{"compound": "sphalerite-type Al0.67Sc0.33N with Ge occupying 12.5% of the cation sublattice and compensating vacancies occupying 4.17% of it", "system": "fully relaxed Al24Sc16Ge6N48 supercell, one special quasi-random structure", "method": "r2SCAN+rVV10", "remark": "not checked against measurements", "cell length a [Å]": 4.550}
{"compound": "HCN* → CH* + N* on the Si-terminated Mo5Si3(110) surface", "method": "RPBE//rev-vdW-DF2", "remark": "not checked against measurements", "reaction energy with each species adsorbed separately [eV]": -0.76}
{"compound": "ZnF2 (110)", "system": "reaction Zn* + F* + HCOOH(g) → Zn(HCOO)* + HF(g) at a top Zn atom (originally bonded to 5 F), in-plane supercell area: 1.65 nm2", "method": "rev-vdW-DF2//r2SCAN+rVV10", "remark": "not checked against measurements", "reaction energy for uptake of the ligand [eV]": -0.49}
{"compound": "amorphous InGaZnO4 of low density (4.75 g/cm³)", "system": "O atom (neighbours Ga at 1.82 Å (which has 4 O), Zn at 1.90 Å (4 O), In at 2.10 Å (4 O); 3.04 Å from the defect) at an O vacancy (charge +1; the missing O was bonded to 1 In and 1 Ga; nearest metals Ga at 1.9 Å, In at 1.9 Å, In at 3.2 Å, Zn at 3.5 Å and Zn at 3.9 Å)", "method": "HSE06 on r2SCAN geometries", "remark": "a learned potential made the glass; this form is never the stable one in HSE06", "s-orbital spin population in the atom's PAW sphere [electrons]": 0.005, "atomic p spin population (PAW sphere) [electrons]": 0.066}
{"compound": "gas-phase reaction TaEt5 + H2S → TaEt4(SH) + C2H6", "method": "r2SCAN-D4//PBE0-D3(BJ)", "remark": "not checked against measurements", "298 K reaction enthalpy [kJ mol⁻¹]": -136.1}
{"compound": "aqueous-phase reaction [Ru(H2O)6]²⁺ + C2H7NO → [Ru(C2H7NO)(H2O)4]²⁺ + 2 H2O", "system": "ligand, in any protonation state: ethanolamine", "method": "r2SCAN-D4/SMD//B3LYP-D4 with 12 explicit outer waters", "remark": "the same calculation in ωB97M-V/SMD missed its lab check; the method's mean absolute error on like measurements is 1.9 log units; a structure keeps a stray imaginary mode", "common logarithm of the equilibrium binding constant at 25 °C": 10.7}
{"compound": "amorphous In-Ga-Zn oxide (In:Ga:Zn = 3:1:2)", "system": "Zn atom (bonded to 4 O at 1.96 to 2.04 Å), defect-free, quenched sample 4", "method": "r2SCAN with semicore states", "remark": "such values missed their lab check; a learned potential made the glass", "⁶⁷Zn NQCC (C_Q) [MHz]": 17.3}
{"compound": "Si–O bond cleavage in Si(OH)2F-OSiH3 (a cluster model of SiO2) by aqueous NH2OH attacking through its O atom", "system": "3 added explicit waters, c(etchant) = 1 mol/L, associative path instead of the lowest path located", "method": "LC-ωPBE-D3(BJ)/SMD//B3LYP-D4", "remark": "this method missed its lab check", "Gibbs free energy barrier at 25 °C (largest rise from the reactants or any preceding minimum) [kJ mol⁻¹]": 81.6}
{"compound": "reaction Mo(C6H6)2* + O* → Mo(C6H6)* + cyclo[CH(O)CHCHCHCHCH]* on Mo(110)", "method": "optB88-vdW//rev-vdW-DF2", "remark": "this method puts whole depositions too far uphill", "reaction energy with each species adsorbed separately [eV]": -1.39}
{"compound": "interstitial N2 in a-InGaZnO with In:Ga:Zn = 2:1:1", "system": "void-adjacent site average, E_F = E_CBM, vs. N2(g)", "method": "DD-PBE0", "remark": "a learned potential made the glass; not checked against measurements; without dispersion", "formation energy in charge state 0 [eV]": 1.25}
{"compound": "fragmentation of adsorbed SiCl3N(CH3)2 into N(CH3)2 and SiCl3 adspecies on Si-terminated NiSi2(111)", "method": "rev-vdW-DF2", "remark": "this method missed its lab check; only an estimate, as no saddle converged; further bonds break past the saddle", "E_TS − E_IS, with the adsorbed reactant as initial state [eV]": 0.64, "energy of the activated complex relative to the reactant in the gas phase [eV]": 0.02}
{"compound": "gaseous MoO2(NEt2)⁻", "system": "singlet, anion of: (diethylamido)dioxomolybdenum", "method": "r2SCAN-D4//ωB97X-D3(BJ)", "singlet–triplet electronic energy gap (E_T − E_S) [eV]": 0.30}